First-principles data

compound	symmetry	case	functional	theoretical direct band gap [eV]
InGaSSe	Cm	free-standing 2D crystal, thickness of 3 layers	r²SCAN+D3(BJ)	2.206